Calculated properties

Zn2SnSe4 [I-4], interstitial Ag
functional: r2SCAN+rVV10
remark: may include the filling of a band
binding energy of an extra silver atom to the host lattice: -1.00 eV

Rb4PbO4 [P-1]
functional: r2SCAN
total magnetic moment per atom: 0.0 μB per atom